First-principles data

Q: What does optB88-vdW give for InHf2Zr3N4 [C2/m] (remark: doubtful: it includes the strain energy of another functional's geometry)?
A: The formation energy referenced to the C2/m phases of InHf5N4 and InZr5N4 is -5.259 meV atom⁻¹.